At the HSEsol level, orthorhombic SrCuZn3(100) [Cmcm] (film thickness 9.0 Å) (remark: doubtful: it includes the strain energy of another functional's geometry) shows a surface energy σ of 0.88 J/m². According to BLYP, orthorhombic Zr3CP(100) [Cmcm] (film thickness 3.4 Å) (remark: doubtful: it includes the strain energy of another functional's geometry) has a surface energy σ of 1.63 J/m². According to HSE03, orthorhombic Ta2CN(110) [Cmc21] (film thickness 12.4 Å) (remark: doubtful: it includes the strain energy of another functional's geometry) has a surface energy σ of 2.90 J/m². According to SG4, the (100) surface of MoIr8 [I4/mmm] (12.2 Å film) (remark: doubtful: it includes the strain energy of another functional's geometry) has a surface energy σ of 3.54 J/m². According to DFT-PBEsol, tetragonal YFeSi(100) [P4/nmm] (film thickness 8.0 Å) has a surface energy σ of 1.92 J/m². At the PET-MAD-S 1.6 (machine-learned potential) level, the (11-20) surface of SrCu3 [P63/mmc] (10.4 Å film) shows a surface energy σ of 1.05 J/m². At the DFT-HSE06 level, rhombohedral Sr2CuSi(11-20) [R3m] (film thickness 10.4 Å) (remark: doubtful: it includes the strain energy of another functional's geometry) shows a surface energy σ of 0.65 J/m². According to DFT-HSE06, the (100) surface of Sc3SiSe [P21/m] (14.9 Å film) (remark: doubtful: it includes the strain energy of another functional's geometry) has a surface energy σ of 0.80 J/m². According to PET-OMat-S (machine-learned potential), monoclinic LaScNiS3(010) [P21/m] (film thickness 9.3 Å) has a surface energy σ of 0.88 J/m². According to DFT-HSE06, rhombohedral K4BeP2(11-20) [R-3m] (film thickness 8.3 Å) has a surface energy σ of 0.35 J/m². According to DFT-HSE06, tetragonal CaMgLaAg(110) [P4mm] (film thickness 5.3 Å) (remark: doubtful: it includes the strain energy of another functional's geometry) has a surface energy σ of 0.69 J/m². At the DFT-HSE06 level, the (100) surface of WPt5 [Cmmm] (7.8 Å film) (remark: doubtful: it includes the strain energy of another functional's geometry) shows a surface energy σ of 2.26 J/m². According to r2SCAN+rVV10, tetragonal HfTaSi(001) [I4/mmm] (film thickness 14.5 Å) (remark: doubtful: it includes the strain energy of another functional's geometry) has a surface energy σ of 2.28 J/m². At the DFT-HSE06 level, orthorhombic Cd2ZnSeTe2(010) [Cmc21] (film thickness 3.8 Å) shows a surface energy σ of 0.19 J/m². According to DFT-r2SCAN, orthorhombic MgLa2(001) [Cmcm] (film thickness 5.7 Å) (remark: doubtful: the cells may differ in a second way, such as a distortion that only some of them made, so their differences needn't come from the stated change) has a surface energy σ of 0.76 J/m². At the MACE-MPA-0 (machine-learned potential) level, hexagonal ScAgGa(10-10) [P-62m] (film thickness 6.4 Å) shows a surface energy σ of 1.21 J/m².